Computed values

compound & space group & case & functional & remark & result \\
\hline
GaV4C3 & P63/mmc, hexagonal & V 2p core level, reference: vanadium, in space group 229 & r2SCAN & - & binding energy below the Fermi energy 513.29 eV; BE shift 1.19 eV; initial-state core-level shift 1.18 eV; final-state contribution to the CLS 0.01 eV \\
Al2CaSe4 & Cccm, orthorhombic & for T = 600 K & r²SCAN+rVV10 & - & lattice thermal conductivity (κ_l) along [100] 2.0 W m-1 K-1; LTC along the b-axis 0.80 W m-1 K-1; κ_L,c 0.83 W m-1 K-1 \\
MnMg4Te4Se & I-4, tetragonal & - & r²SCAN+rVV10 and HSE06 & - & maximum longitudinal piezoelectric stress coefficient 0.17 C/m²; piezoelectric coefficient d_33 maximized over crystal orientation 4.4 pC/N; largest shear piezoelectric modulus d 7.6 pC/N; hydrostatic piezoelectric strain coefficient (magnitude) 0.0 pC/N; effective g_33 along the optimum direction 66.2 mV m/N; maximum piezoelectric coupling k² for the thickness mode 0.6 % \\
La6Ge3S14 & P3, trigonal & mobile electrons & r²SCAN+SOC & - & S (300 K, doping 1e+18 cm⁻³) -538 μV K⁻¹; S (300 K, doping 1e+19 cm⁻³) -341 μV K⁻¹; S (300 K, doping 1e+20 cm⁻³) -158 μV K⁻¹; S (300 K, doping 1e+21 cm⁻³) -52 μV K⁻¹ \\
C10H8O6Zn & C2/c, monoclinic & - & r²SCAN+rVV10 and r²SCAN & - & wavenumber of the most intense infrared band 1569 cm-1; IR intensity of the most intense mode 1804 km/mol; combined IR intensity of all vibrational modes 8092 km/mol; highest polar LO phonon frequency 3208 cm-1 \\
Cs2PdSb2 & Cmcm & electrons & HSE06+SOC & - & S (600 K, doping 1e+18 cm⁻³) -673 μV K⁻¹; S (600 K, doping 1e+19 cm⁻³) -475 μV K⁻¹; S (600 K, doping 1e+20 cm⁻³) -281 μV K⁻¹; S (600 K, doping 1e+21 cm⁻³) -110 μV K⁻¹ \\
AlCoMnTa & F-43m, cubic & for T = 600 K & r2SCAN & - & lattice contribution to the thermal conductivity 13 W m-1 K-1; lattice thermal conductivity without isotope scattering 13 W m-1 K-1; phonon thermal conductivity κ_ph in grains of size 100 nm 7.2 W m-1 K-1; lattice heat diffusivity 4.0 mm²/s; C_V per unit volume 3.13 MJ/(m³ K); C_v-weighted anharmonic phonon linewidth as % of frequency 0.95 \\
Ti6Rb2O13 & C2/m, monoclinic & for T = 600 K & r2SCAN & - & frequency at 50% cumulative lattice thermal conductivity 78 cm-1; frequency at 90% cumulative lattice thermal conductivity 341 cm-1 \\
γ0-ZnLi2SiO4 & - & - & r2SCAN & - & rms vibrational amplitude of lithium along a single axis at T = 298 K 0.105 Å; rms vibrational amplitude of zinc along a single axis at T = 298 K 0.082 Å; rms vibrational amplitude of silicon along a single axis at T = 298 K 0.067 Å; rms vibrational amplitude of oxygen along a single axis at T = 298 K 0.084 Å \\
RuAlBa2O6 & Fm-3m, cubic & - & r2SCAN & without LO-TO splitting & top zone-centre optical mode 723 cm-1 \\
1T-TiLiS2 & P-3m1, trigonal & - & r2SCAN & - & formation energy -1.63 eV atom⁻¹ \\
SrFe3P3O12 & Imma, orthorhombic & - & r²SCAN+U & - & highest lattice vibrational frequency 1166 cm-1; maximum ω_LO(Γ) 1159 cm-1; first moment of the normalized phonon density of states 463 cm-1; Debye temperature from the mean phonon frequency 889 K; largest phonon band gap 230 cm-1; zero-point energy 86.1 meV/atom \\
triclinic V2NiO6 & - & - & PBEsol+U & - & highest polar LO phonon frequency 1023 cm-1 \\
Sc3GeSe2 & Immm, orthorhombic & - & r2SCAN & - & superconducting transition temperature for μ* = 0.10 0.00 K; superconducting transition temperature for μ* = 0.16 0.00 K \\
Zr3As2 & Pnma, orthorhombic & - & r2SCAN & - & volume per atom 20.2 Å³/atom \\
Pt2KSe3 & R-3m, rhombohedral & p-type conduction & HSE06+SOC & - & S (900 K, doping 1e+18 cm⁻³) 730 μV K⁻¹; S (900 K, doping 1e+19 cm⁻³) 536 μV K⁻¹; S (900 K, doping 1e+20 cm⁻³) 339 μV K⁻¹; S (900 K, doping 1e+21 cm⁻³) 153 μV K⁻¹ \\
Sc2S3 & Fddd, orthorhombic & S 2p3/2 core level & HSE06 & - & core-level binding energy referenced to the VBM 159.82 eV \\
InGd3O6 & Cmc21, orthorhombic & - & r2SCAN & - & net magnetic moment μ 0.00 μB/atom \\
AgAsSeS & Pm & - & r2SCAN & - & first moment of the normalized phonon density of states 135 cm-1; Debye temperature from the mean phonon frequency 259 K; largest phonon band gap 129 cm-1; zero-point energy 25.1 meV/atom; gravimetric heat capacity at constant volume (298 K) 0.323 J/g·K \\
MgCaTe2 & R-3m, rhombohedral & mobile electrons & r²SCAN+SOC & - & maximum S²σ/τ at room temperature 16 ×10¹⁰ W/(m K² s); maximum S²σ/τ at 600 K 54 ×10¹⁰ W/(m K² s); maximum S²σ/τ at 900 K 96 ×10¹⁰ W/(m K² s) \\
PaOBr3 & C2/m, monoclinic & - & r²SCAN+SOC & - & intrinsic thermopower at 900 K 804 μV K⁻¹ \\
Na2ZnCl4 & Pnma & - & r2SCAN & - & d_NN(Zn–Cl) 2.24 Å; d_NN(Na–Cl) 2.76 Å \\
Zr2Si & I4/mcm, tetragonal & - & r2SCAN & - & linear thermal expansion coefficient α_a at room temperature 4.8 ppm/°C; coefficient of linear thermal expansion (CLTE) parallel to b at room temperature 4.8 ppm/°C; α_c(300 K) 11.6 ppm/°C \\
Ga2Te3 & Cc, monoclinic & - & r²SCAN+rVV10 and r²SCAN & - & wavenumber of the most intense infrared band 180 cm-1; IR intensity of the most intense mode 151 km/mol; combined IR intensity of all vibrational modes 804 km/mol; highest polar LO phonon frequency 242 cm-1 \\